Q: What does r²SCAN+rVV10 give for TiRhAs (Pnma)?
A: The magnetic moment is 0.00 Bohr magnetons per atom.

Task: estimate the r²SCAN+D4 result for cuprous cyanide (R3m).
Answer: magnetic moment 0.00 Bohr magnetons per atom

Task: estimate the rev-vdW-DF2 result for PbTaS2 (P-6m2).
Answer: magnetic moment 0.00 Bohr magnetons per atom

Q: What does DFT-PBE give for Sc3Zr3CuPb2 (P-62m)?
A: The magnetic moment is 0.04 Bohr magnetons per atom.

Task: estimate the r²SCAN+rVV10 result for WCI2 (Imm2).
Answer: magnetic moment 0.00 Bohr magnetons per atom

Task: estimate the DFT-r2SCAN result for ThMgAsN (P4/nmm).
Answer: magnetic moment 0.00 Bohr magnetons per atom

Q: What does DFT-r2SCAN give for Pb2LuSbO6 (R3)?
A: The magnetic moment is 0.00 Bohr magnetons per atom.

Task: estimate the DFT-r2SCAN result for Ni2GaAl2Ge (P-4m2).
Answer: magnetic moment 0.00 Bohr magnetons per atom

Q: What does DFT-r2SCAN give for LaB2C6 (Cmmm)?
A: The magnetic moment is 0.00 Bohr magnetons per atom.

Task: estimate the r²SCAN+rVV10 result for PbIn2S4 (Pnma).
Answer: magnetic moment 0.00 Bohr magnetons per atom

Task: estimate the DFT-r2SCAN result for KMgAlF6 (Imma).
Answer: magnetic moment 0.00 Bohr magnetons per atom

Task: estimate the r²SCAN+rVV10 result for CsTlSeS2 (Cc).
Answer: magnetic moment 0.00 Bohr magnetons per atom

Q: What does DFT-r2SCAN give for CsRb2VO4 (I-42m)?
A: The magnetic moment is 0.00 Bohr magnetons per atom.

Q: What does DFT-r2SCAN give for KPbBi (P-6m2)?
A: The magnetic moment is 0.00 Bohr magnetons per atom.

Q: What does DFT-r2SCAN give for YMn2PN (Cmcm)?
A: The magnetic moment is 0.00 Bohr magnetons per atom.

Q: What does DFT-PBEsol give for Zr6TcSb2 (P-62m)?
A: The magnetic moment is 0.00 Bohr magnetons per atom.

Task: estimate the r²SCAN+rVV10 result for zinc selenite (R-3).
Answer: magnetic moment 0.00 Bohr magnetons per atom

Q: What does DFT-r2SCAN give for Ca2PbMoO6 (R3)?
A: The magnetic moment is 0.00 Bohr magnetons per atom.

Q: What does r²SCAN+rVV10 give for NaIn2GaF6 (Fm-3m)?
A: The magnetic moment is 0.00 Bohr magnetons per atom.

Task: estimate the r²SCAN+rVV10 result for rhombohedral Sb2Te3 (R-3m).
Answer: magnetic moment 0.00 Bohr magnetons per atom

Task: estimate the DFT-r2SCAN result for Ti2ReGa (Fm-3m).
Answer: magnetic moment 0.00 Bohr magnetons per atom

Task: estimate the DFT-r2SCAN result for LaAuSb2 (P4/nmm).
Answer: magnetic moment 0.00 Bohr magnetons per atom

Task: estimate the DFT-PBE result for Ta3VRu2 (Cmmm).
Answer: magnetic moment 0.00 Bohr magnetons per atom

Task: estimate the DFT-r2SCAN result for CsHTe·H2O (Cm).
Answer: magnetic moment 0.00 Bohr magnetons per atom

Q: What does r²SCAN+rVV10 give for Ag2SiP2 (I-42d)?
A: The magnetic moment is 0.00 Bohr magnetons per atom.

Task: estimate the DFT-r2SCAN result for CrO3 (Ama2).
Answer: magnetic moment 0.00 Bohr magnetons per atom

Q: What does DFT-r2SCAN give for K2Lu3Zn6Ge4 (P-3m1)?
A: The magnetic moment is 0.00 Bohr magnetons per atom.

Q: What does r²SCAN+rVV10 give for RbAg3Se2 (C2/m)?
A: The magnetic moment is 0.00 Bohr magnetons per atom.

Q: What does r²SCAN+rVV10 give for Pb2InSe2Cl (P3m1)?
A: The magnetic moment is 0.00 Bohr magnetons per atom.

Task: estimate the r²SCAN+rVV10 result for tritellurium dichloride (P21/c).
Answer: magnetic moment 0.00 Bohr magnetons per atom

Task: estimate the DFT-r2SCAN result for SmCuS2 (P21/c) (remark: 4f moments left out).
Answer: magnetic moment 0.00 Bohr magnetons per atom

Q: What does r²SCAN+rVV10 give for OsOF4 (P212121)?
A: The magnetic moment is 0.00 Bohr magnetons per atom.